{"compound": "Cu2ZnSiSe4", "space_group": "I-4, tetragonal", "system": "n-type conduction", "method": "HSE06 + SOC", "thermoelectric power at 900 K and a carrier density of 1e+18 cm⁻³ [μV K⁻¹]": -418, "thermoelectric power at 900 K and a carrier density of 1e+19 cm⁻³ [μV K⁻¹]": -233, "thermoelectric power at 900 K and a carrier density of 1e+20 cm⁻³ [μV K⁻¹]": -123}
{"compound": "BaTa2O3(AsO4)2", "space_group": "R-3m, rhombohedral", "system": "n-type conduction", "method": "HSE06 + SOC", "thermoelectric power at 900 K and a carrier density of 1e+18 cm⁻³ [μV K⁻¹]": -636, "thermoelectric power at 900 K and a carrier density of 1e+19 cm⁻³ [μV K⁻¹]": -438, "thermoelectric power at 900 K and a carrier density of 1e+20 cm⁻³ [μV K⁻¹]": -247, "thermoelectric power at 900 K and a carrier density of 1e+21 cm⁻³ [μV K⁻¹]": -132}